Simulation summary

| compound | space group | system | method | result |
|---|---|---|---|---|
| VPtNi | Imm2 | (010) surface, 3.7 Å film | PBE | N(E) within ~0.2 eV of E_F 2.135 states/eV per atom |
| MoReS2Te2 | Cm | - | vdW-DF-cx | N(E) within ~0.2 eV of E_F 0.409 states/eV per atom |
| RuFeBr6 | R3 | nanosheet, 1L | LDA | N(E) within ~0.2 eV of E_F 1.246 states/eV per atom; spin polarization near the Fermi level -12.92 %; maximum site-projected spin moment 3.461 Bohr magnetons |
| NiSi2P3 | Imm2 | (1 0 0) slab, film thickness 10.5 Å | PBEsol | N(E) within ~0.2 eV of E_F 0.443 states/eV per atom |
| L12 Pd3Fe | Pm-3m | (1 1 1) slab, film thickness 4.4 Å | r2SCAN | N(E) within ~0.2 eV of E_F 0.906 states/eV per atom; spin polarization near the Fermi level -59.95 %; maximum site-projected spin moment 3.508 Bohr magnetons |
| rocksalt AlAs | - | - | r2SCAN | N(E) within ~0.2 eV of E_F 0.366 states/eV per atom; avg. Fermi velocity v_F 7.355 10⁵ m/s |
| Si2CGe | Pmn21 | - | PBE | N(E) within ~0.2 eV of E_F 0.032 states/eV per atom |
| orthorhombic RhGe | - | - | r2SCAN | N(E) within ~0.2 eV of E_F 0.447 states/eV per atom |
| NiAl3 | C2/m | (0 1 0) slab, film thickness 6.9 Å | PBEsol | N(E) within ~0.2 eV of E_F 0.478 states/eV per atom |
| NbMoSe4 | Cm | nanosheet, 1L | PBE+D3(BJ) | N(E) within ~0.2 eV of E_F 0.688 states/eV per atom |
| cubic ZrC | - | (0 0 1) slab, film thickness 14.1 Å | PBEsol | N(E) within ~0.2 eV of E_F 0.163 states/eV per atom |
| LiNi2Sn | Fm-3m | - | PBE | N(E) within ~0.2 eV of E_F 0.636 states/eV per atom; avg. Fermi velocity v_F 5.216 10⁵ m/s |
| IrCoNiSi6 | P3m1 | - | PBEsol | N(E) within ~0.2 eV of E_F 0.239 states/eV per atom |
| ordered Zr0.5Ti0.5Si | Pmc21 | (0 1 0) slab, film thickness 10.4 Å | optB88-vdW | N(E) within ~0.2 eV of E_F 0.739 states/eV per atom |
| tetragonal PdF2 | - | (1 0 0) slab, film thickness 12.0 Å | PBEsol | N(E) within ~0.2 eV of E_F 0.728 states/eV per atom |
| TaWN2 | P3m1 | (11-20) slab, film thickness 7.6 Å | PBEsol | N(E) within ~0.2 eV of E_F 0.444 states/eV per atom |
| RuNiAl2 | P4/mmm | (110) surface, 8.5 Å film | vdW-DF-cx | N(E) within ~0.2 eV of E_F 0.540 states/eV per atom |
| NbRh | - | thin (110)-oriented layer, thickness: approx. 8 Å | PBEsol | N(E) within ~0.2 eV of E_F 1.159 states/eV per atom |
| PdNiGe | Amm2 | - | PBE | N(E) within ~0.2 eV of E_F 0.280 states/eV per atom; G_H 41.89 GPa; aggregate Young's modulus Y (VRH) 115.5 GPa; isotropic Poisson ratio (VRH) 0.379; polycrystalline longitudinal elastic wave velocity v_l 4.763 km/s; polycrystalline transverse sound velocity 2.105 km/s |
| MgYRu | Cmcm | (010) surface, 9.1 Å film | PBE | N(E) within ~0.2 eV of E_F 1.020 states/eV per atom |
| Sr2AuC | Cmcm | - | PBEsol | N(E) within ~0.2 eV of E_F 0.697 states/eV per atom |
| CoSBr | Pmmn | sheet, 4 layers | rev-vdW-DF2 | N(E) within ~0.2 eV of E_F 0.298 states/eV per atom |
| Li3Ga2 | R-3m | (0001) surface, 18.4 Å film | r2SCAN | N(E) within ~0.2 eV of E_F 0.330 states/eV per atom |
| PdNi3 | Pmmm | (1 1 0) slab, film thickness 4.1 Å | LDA | N(E) within ~0.2 eV of E_F 2.040 states/eV per atom; spin polarization near the Fermi level -78.77 %; maximum site-projected spin moment 0.738 Bohr magnetons |